Computed values

According to GW (G0W0@PBEsol), ScB3N4 (P-43m) has a theoretical lowest direct band-gap energy E_dir of 4.526 eV.

At the HSE06+D3 level, GaBrI2 (No. 2) (pressurized to 8 GPa) shows a theoretical lowest direct band-gap energy E_dir of 2.349 eV.

According to HSE12, MoNb2O8 (No. 35) has a theoretical lowest direct band-gap energy E_dir of 3.342 eV.

At the PBEsol0 level, BiCa4Te2Br (No. 139) (pressurized to 1 GPa) shows a theoretical lowest direct band-gap energy E_dir of 2.219 eV.

At the HSE06 level, Al3PAs2 (No. 25) shows a theoretical lowest direct band-gap energy E_dir of 2.054 eV.

At the PBEsol0 level, Cs3KS2 (P-4m2) shows a theoretical lowest direct band-gap energy E_dir of 3.522 eV.

At the HSE06+D3(BJ) level, NbS2IBr (No. 2) (cell parameters taken from NbSe2IBr) shows a theoretical lowest direct band-gap energy E_dir of 2.251 eV.

According to HSE06, ordered Mg0.25Cd0.75Se (No. 215) (cell parameters taken from MgCd3S4) has a theoretical lowest direct band-gap energy E_dir of 2.426 eV.